Computed values

We ran HSE06@PBE on a (001)-oriented surface of galena (PbS) (d_slab = 8.9 Å) and found that its EA is 3.27 eV. In the lab, PbS (Fm-3m) shows an electron affinity of 4.6 eV (300 K).
When the In₄AlAs₂Sb₃ (112̄0) surface (R3m, #160) (d_slab = 4.5 Å) is calculated with DFT (PBE), the EA is 3.71 eV.